formula  case  functional  remark  result
cyclo[CH(SiCl)CHCHCHCH] adsorbed on Si-terminated hexagonal MoSi2(10-11)  -  rev-vdW-DF2  -  net Bader charge on the adsorbate -1.15 e; work function change on adsorption (one adsorbate per 1.07 nm²) -0.53 eV; highest harmonic wavenumber of the adsorbate 3103 cm-1
CF2 on rutile TiO2(110) with a chlorinated surface of 2.6 terminal and 2.6 bridging Cl per nm²  undissociated, 0.87 molecules/nm²  r²SCAN+rVV10  the gap nearly closes, so it's sensitive to the cell and method; a bond of the surface opens  net Bader charge on the adsorbate 1.28 e; vacuum level shift on adsorption -0.87 eV; magnitude of the adsorbate's Hirshfeld spin moment 0.00 μB
HF adsorbed on graphite(0001)  undissociated, 0.77 molecules/nm²  r²SCAN+rVV10  -  net Bader charge on the adsorbate -0.03 e; work function change on adsorption 0.54 eV
cyclo[CH(O)CH2CH2CHCHCH2CH2CH] adsorbed on Cu(111)  -  rev-vdW-DF2  -  net Bader charge on the adsorbate -0.76 e; work function change on adsorption (one adsorbate per 0.9 nm²) -0.49 eV; highest harmonic wavenumber of the adsorbate 3055 cm-1
cyclo[C(CC)CCC(CH)CHCH]* on Ru(10-15)  -  rev-vdW-DF2  -  net Bader charge on the adsorbate -1.74 e; work function change on adsorption (one adsorbate per 1.35 nm²) -0.30 eV; highest harmonic wavenumber of the adsorbate 3071 cm-1
CF3COOH adsorbed on the clean Rh(111) surface  undissociated, 1.01 molecules/nm²  r²SCAN+rVV10  -  net Bader charge on the adsorbate -0.64 e; work function change on adsorption 0.13 eV
NiCp2 adsorbed on bare Ir(111)  coverage 0.98 per nm², intact  r²SCAN+rVV10  partly dissociated, with a bond stretched by over 18%  net Bader charge on the adsorbate 0.12 e; work function change on adsorption -1.87 eV; magnitude of the adsorbate's Hirshfeld spin moment 0.83 μB
HNMe2 adsorbed on amorphous Al2O3 with 7.2 F per nm²  coverage 0.90 per nm², intact  r²SCAN+rVV10  one small patch, and a learned potential made the glass; the surface is metastable, as it has a lower form  net Bader charge on the adsorbate 0.06 e; vacuum level shift on adsorption -1.10 eV
thiophene adsorbed on bare Co(0001)  undissociated, 1.19 molecules/nm²  r²SCAN+rVV10  at best metastable, as a reacted form is lower in r2SCAN+rVV10  net Bader charge on the adsorbate -0.51 e; work function change on adsorption -1.20 eV; magnitude of the adsorbate's Hirshfeld spin moment 0.31 μB
CF3COOH adsorbed on Si(100)-(2×1), with one H on each dimer atom  coverage 0.85 per nm², intact  r²SCAN+rVV10  at best metastable, as a reacted form is lower in r2SCAN+rVV10  net Bader charge on the adsorbate -0.06 e; vacuum level shift on adsorption 0.10 eV
AlEt2Cl adsorbed on α-cristobalite SiO2(101) with 4.9 single silanols per nm²  undissociated, 0.61 molecules/nm²  r²SCAN+rVV10  -  net Bader charge on the adsorbate 0.07 e; vacuum level shift on adsorption 0.22 eV
RuCl(CO)3 on CsCl-type RuSi(110) terminated by both Ru and Si  -  rev-vdW-DF2  some starts fell apart, so it may be short-lived  net Bader charge on the adsorbate -1.00 e; work function change on adsorption (one adsorbate per 0.97 nm²) 0.52 eV; highest harmonic wavenumber of the adsorbate 1993 cm-1